| formula | case | theory | remark | activation energy of the defect's diffusivity (charge +2, 100 to 400 °C) [eV] | log10 of the diffusivity's Arrhenius prefactor in cm²/s (charge +2, 100 to 400 °C) |
|---|---|---|---|---|---|
| O-vacancy defect in amorphous InGaZnO4 | simulation cell of 168 atoms, sample ID 6 | HSE06 + transition-state theory with r²SCAN prefactors | a learned potential made the glass; not checked against measurements | 1.36 | -1.3 |